| Formula | Symmetry | Theory | Remark | net magnetization [μ_B/atom] |
|---|---|---|---|---|
| CoAs2O6 | P-31m | r2SCAN+U | - | 0.0 |
| Ti4BN2 | Cmcm | r2SCAN meta-GGA | - | 0.0 |
| CuMg2IrO6 | P21/c | r2SCAN+U | - | 0.0 |
| MgZnSn | F-43m | r2SCAN meta-GGA | - | 0.0 |
| RaBiO2Br | Cmcm | r2SCAN+rVV10 | - | 0.0 |
| Zn5Al2S8 | I-4m2 | r2SCAN meta-GGA | - | 0.0 |
| LaCo2Ga5 | Immm | r2SCAN meta-GGA | the magnetic order is undecided | 0.0 |
| Cu2MnSiTe4 | I-42m | r2SCAN meta-GGA | - | 0.0 |
| Na2Pb3S4 | C2/c | r2SCAN+rVV10 | - | 0.0 |
| CoH | Fm-3m | OFR2 | - | 0.6 |
| Ga2PbTe | I-42d | r2SCAN+rVV10 | - | 0.0 |
| SrCa2Ti2O7 | I4/mmm | r2SCAN meta-GGA | - | 0.0 |